[r2SCAN] LiLa2AsO6 (No. 12): bandgap (r2SCAN, SOC not included) = 4.38 eV
[r2SCAN] Ba3TiNb4O15 (P4bm): bandgap (r2SCAN, SOC not included) = 2.87 eV